C6H8Cl2CuN2 (space group C2/m, no. 12)
functional: r2SCAN+rVV10
C 2p orbital occupancy per atom: 2.8
centre of gravity of the occupied C 2p states with respect to the top of the valence band: -5.43 eV
Cl 3p orbital occupancy per atom: 5.6
centre of gravity of the occupied Cl 3p states with respect to the top of the valence band: -1.69 eV

MgAu3Zn2 (space group Cmmm, no. 65)
functional: r²SCAN
Au 5d orbital occupancy per atom: 9.8
centroid of the occupied Au 5d PDOS (E_F = 0): -5.12 eV
Zn 3d orbital occupancy per atom: 10
centroid of the occupied Zn 3d PDOS (E_F = 0): -7.88 eV

FeIr4Ga3 (space group P4/mmm, no. 123)
functional: r²SCAN
Ga 4p orbital occupancy per atom: 2.3
centroid of the occupied Ga 4p PDOS (E_F = 0): -5.62 eV

Ca2Pd2Ag3 (space group C2/m)
functional: r²SCAN
Pd 4d orbital occupancy per atom: 9.6
centroid of the occupied Pd 4d PDOS (E_F = 0): -2.68 eV
Ag 4d orbital occupancy per atom: 9.9
centroid of the occupied Ag 4d PDOS (E_F = 0): -4.81 eV

C13H20BrNO4 (space group P-1, no. 2)
functional: r2SCAN+rVV10
N 2p orbital occupancy per atom: 3.6
centre of gravity of the occupied N 2p states with respect to the top of the valence band: -5.23 eV
Br 4p orbital occupancy per atom: 5.2
centre of gravity of the occupied Br 4p states with respect to the top of the valence band: -1.41 eV

CsKFe2Cl8 (space group C2/m, no. 12)
functional: r2SCAN+U+rVV10
Cl 3p orbital occupancy per atom: 5.6
centre of gravity of the occupied Cl 3p states with respect to the top of the valence band: -1.31 eV

Ca2MgPuO6 (space group P21/c)
functional: r2SCAN+U
Pu 6d orbital occupancy per atom: 1.7
centre of gravity of the occupied Pu 6d states with respect to the top of the valence band: -3.94 eV
Pu 5f orbital occupancy per atom: 4.7
centre of gravity of the occupied Pu 5f states with respect to the top of the valence band: -2.27 eV
O 2p orbital occupancy per atom: 4.9
centre of gravity of the occupied O 2p states with respect to the top of the valence band: -2.74 eV

C12H8N2O9P2VZn2 (space group P-1, no. 2)
functional: r2SCAN+rVV10
N 2p orbital occupancy per atom: 3.3
centre of gravity of the occupied N 2p states with respect to the top of the valence band: -5.48 eV
H 1s orbital occupancy per atom: 0.6
centre of gravity of the occupied H 1s states with respect to the top of the valence band: -6.78 eV
Zn 3d orbital occupancy per atom: 9.9
centre of gravity of the occupied Zn 3d states with respect to the top of the valence band: -5.90 eV

Pb3SI3Br (space group P21/m)
functional: r2SCAN+rVV10
Pb 6s orbital occupancy per atom: 2.0
centre of gravity of the occupied Pb 6s states with respect to the top of the valence band: -6.96 eV
Pb 6p orbital occupancy per atom: 1.5
S 3p orbital occupancy per atom: 4.6
centre of gravity of the occupied S 3p states with respect to the top of the valence band: -1.76 eV
I 5p orbital occupancy per atom: 5.3

Na4Pa3TaN8 (space group R-3m, no. 166)
functional: r²SCAN
Pa 6d orbital occupancy per atom: 1.9
centre of gravity of the occupied Pa 6d states with respect to the top of the valence band: -3.06 eV
Pa 5f orbital occupancy per atom: 1.6
centre of gravity of the occupied Pa 5f states with respect to the top of the valence band: -1.69 eV
Ta 5d orbital occupancy per atom: 2.7
centre of gravity of the occupied Ta 5d states with respect to the top of the valence band: -3.11 eV

C3H5NS2 (space group P-1)
functional: r2SCAN+rVV10
C 2p orbital occupancy per atom: 2.7
centre of gravity of the occupied C 2p states with respect to the top of the valence band: -5.70 eV
H 1s orbital occupancy per atom: 0.6
centre of gravity of the occupied H 1s states with respect to the top of the valence band: -6.40 eV
N 2p orbital occupancy per atom: 3.6
centre of gravity of the occupied N 2p states with respect to the top of the valence band: -6.29 eV

HfRh4Zn2Ga (space group P4/mmm, no. 123)
functional: r²SCAN
Hf 5d orbital occupancy per atom: 2.9
centroid of the occupied Hf 5d PDOS (E_F = 0): -3.26 eV
Rh 4d orbital occupancy per atom: 8.5
centroid of the occupied Rh 4d PDOS (E_F = 0): -2.62 eV
Zn 3d orbital occupancy per atom: 10
centroid of the occupied Zn 3d PDOS (E_F = 0): -7.16 eV

KLi2(OH)3 (space group P21/m, no. 11)
functional: r2SCAN+rVV10
K 3p orbital occupancy per atom: 6.0
centre of gravity of the occupied K 3p states with respect to the top of the valence band: -11.58 eV
O 2p orbital occupancy per atom: 5.3
centre of gravity of the occupied O 2p states with respect to the top of the valence band: -1.62 eV
H 1s orbital occupancy per atom: 0.3
centre of gravity of the occupied H 1s states with respect to the top of the valence band: -4.54 eV

Hf3Ir2CuAl3 (space group P-62m)
functional: r²SCAN
Hf 5d orbital occupancy per atom: 3.0
centroid of the occupied Hf 5d PDOS (E_F = 0): -3.07 eV
Ir 5d orbital occupancy per atom: 8.0
centroid of the occupied Ir 5d PDOS (E_F = 0): -3.42 eV
Cu 3d orbital occupancy per atom: 9.7
centroid of the occupied Cu 3d PDOS (E_F = 0): -4.25 eV

CaYAg2Ga4 (space group Amm2, no. 38)
functional: r²SCAN
Ga 4p orbital occupancy per atom: 2.5
centroid of the occupied Ga 4p PDOS (E_F = 0): -2.92 eV

Ti3Ta3Pt2 (space group R32, no. 155)
functional: r²SCAN
Ti 3d orbital occupancy per atom: 2.9
centroid of the occupied Ti 3d PDOS (E_F = 0): -1.59 eV
Ta 5d orbital occupancy per atom: 4.1
centroid of the occupied Ta 5d PDOS (E_F = 0): -2.12 eV
Pt 5d orbital occupancy per atom: 8.7
centroid of the occupied Pt 5d PDOS (E_F = 0): -4.39 eV

Pt4Ga3Al (space group R3, no. 146)
functional: r²SCAN
Pt 5d orbital occupancy per atom: 9.0
centroid of the occupied Pt 5d PDOS (E_F = 0): -3.81 eV
Ga 4s orbital occupancy per atom: 1.1
centroid of the occupied Ga 4s PDOS (E_F = 0): -7.53 eV
Ga 4p orbital occupancy per atom: 2.2
centroid of the occupied Ga 4p PDOS (E_F = 0): -4.66 eV

AsTe (space group Fm-3m, no. 225)
functional: r2SCAN+rVV10
As 4s orbital occupancy per atom: 1.9
centroid of the occupied As 4s PDOS (E_F = 0): -10.81 eV
As 4p orbital occupancy per atom: 3.3
centroid of the occupied As 4p PDOS (E_F = 0): -3.57 eV
Te 5s orbital occupancy per atom: 1.9
centroid of the occupied Te 5s PDOS (E_F = 0): -11.79 eV

CaHfGe2O7 (space group C2, no. 5)
functional: r²SCAN
Hf 5d orbital occupancy per atom: 1.7
centre of gravity of the occupied Hf 5d states with respect to the top of the valence band: -2.90 eV
Ge 4s orbital occupancy per atom: 0.5
centre of gravity of the occupied Ge 4s states with respect to the top of the valence band: -6.82 eV
Ge 4p orbital occupancy per atom: 1.0
centre of gravity of the occupied Ge 4p states with respect to the top of the valence band: -3.73 eV

C10H12CdCl2CuN4O7 (space group P-1, no. 2)
functional: r2SCAN+rVV10
Cu 3d orbital occupancy per atom: 9.2
centre of gravity of the occupied Cu 3d states with respect to the top of the valence band: -2.08 eV
Cd 4d orbital occupancy per atom: 10
centre of gravity of the occupied Cd 4d states with respect to the top of the valence band: -6.59 eV
C 2p orbital occupancy per atom: 2.2
centre of gravity of the occupied C 2p states with respect to the top of the valence band: -5.63 eV

HfZrCu2Ga2 (space group P-6m2, no. 187)
functional: r²SCAN
Hf 5d orbital occupancy per atom: 3.0
centroid of the occupied Hf 5d PDOS (E_F = 0): -2.34 eV
Zr 4d orbital occupancy per atom: 3.2
centroid of the occupied Zr 4d PDOS (E_F = 0): -2.16 eV
Cu 3d orbital occupancy per atom: 9.6
centroid of the occupied Cu 3d PDOS (E_F = 0): -3.49 eV

BaRhRuO6 (space group P312, no. 149)
functional: r²SCAN
O 2p orbital occupancy per atom: 4.9
centre of gravity of the occupied O 2p states with respect to the top of the valence band: -3.68 eV

Cu2HfGa (space group P63/mmc, no. 194)
functional: r²SCAN
Cu 3d orbital occupancy per atom: 9.6
centroid of the occupied Cu 3d PDOS (E_F = 0): -3.81 eV
Hf 5d orbital occupancy per atom: 3.2
centroid of the occupied Hf 5d PDOS (E_F = 0): -2.63 eV
Ga 4s orbital occupancy per atom: 1.2
centroid of the occupied Ga 4s PDOS (E_F = 0): -7.27 eV

BaYCoMnO5 (space group Cm, no. 8)
functional: r2SCAN+U
Mn 3d orbital occupancy per atom: 5.0
centroid of the occupied Mn 3d PDOS (E_F = 0): -4.10 eV
O 2p orbital occupancy per atom: 5.1
centroid of the occupied O 2p PDOS (E_F = 0): -3.63 eV

Ni4InSn6 (space group I-42m, no. 121)
functional: r²SCAN
Ni 3d orbital occupancy per atom: 9.0
centroid of the occupied Ni 3d PDOS (E_F = 0): -2.34 eV
In 5s orbital occupancy per atom: 1.4
centroid of the occupied In 5s PDOS (E_F = 0): -4.61 eV
In 5p orbital occupancy per atom: 1.8
centroid of the occupied In 5p PDOS (E_F = 0): -4.59 eV

C10H7F3N2O2S (space group P-1)
functional: r2SCAN+rVV10
N 2p orbital occupancy per atom: 3.3
centre of gravity of the occupied N 2p states with respect to the top of the valence band: -4.54 eV
S 3p orbital occupancy per atom: 1.6
centre of gravity of the occupied S 3p states with respect to the top of the valence band: -6.86 eV
F 2p orbital occupancy per atom: 5.1
centre of gravity of the occupied F 2p states with respect to the top of the valence band: -6.21 eV

Zr5Ni4P4 (space group I4/m, no. 87)
functional: r²SCAN
Zr 4d orbital occupancy per atom: 3.2
centroid of the occupied Zr 4d PDOS (E_F = 0): -2.40 eV
Ni 3d orbital occupancy per atom: 8.9
centroid of the occupied Ni 3d PDOS (E_F = 0): -2.18 eV
P 3p orbital occupancy per atom: 3.8
centroid of the occupied P 3p PDOS (E_F = 0): -4.71 eV

SmTiO3 (space group Pnma, no. 62)
functional: r2SCAN+U
Sm 5d orbital occupancy per atom: 1.2
centre of gravity of the occupied Sm 5d states with respect to the top of the valence band: -5.45 eV
Ti 3d orbital occupancy per atom: 2.1
centre of gravity of the occupied Ti 3d states with respect to the top of the valence band: -3.62 eV
O 2p orbital occupancy per atom: 5.0
centre of gravity of the occupied O 2p states with respect to the top of the valence band: -4.91 eV

Rb2CaPu3O12 (space group P-1, no. 2)
functional: r2SCAN+U
O 2p orbital occupancy per atom: 4.5
centre of gravity of the occupied O 2p states with respect to the top of the valence band: -2.49 eV

Na3Pd5F12 (space group C2/m, no. 12)
functional: r²SCAN
Pd 4d orbital occupancy per atom: 8.5
centroid of the occupied Pd 4d PDOS (E_F = 0): -2.44 eV
F 2p orbital occupancy per atom: 5.6
centroid of the occupied F 2p PDOS (E_F = 0): -5.63 eV

Gd3BiRu4O14 (space group R-3m)
functional: r²SCAN
Bi 6p orbital occupancy per atom: 1.2
centre of gravity of the occupied Bi 6p states with respect to the top of the valence band: -5.37 eV
Ru 4d orbital occupancy per atom: 5.9
centre of gravity of the occupied Ru 4d states with respect to the top of the valence band: -3.57 eV
O 2p orbital occupancy per atom: 4.9
centre of gravity of the occupied O 2p states with respect to the top of the valence band: -4.37 eV

C15H15Br2Cu2N3O3 (space group P-1)
functional: r2SCAN+rVV10
N 2p orbital occupancy per atom: 3.5
centre of gravity of the occupied N 2p states with respect to the top of the valence band: -5.58 eV
H 1s orbital occupancy per atom: 0.6
centre of gravity of the occupied H 1s states with respect to the top of the valence band: -6.65 eV
Cu 3d orbital occupancy per atom: 9.7
centre of gravity of the occupied Cu 3d states with respect to the top of the valence band: -1.05 eV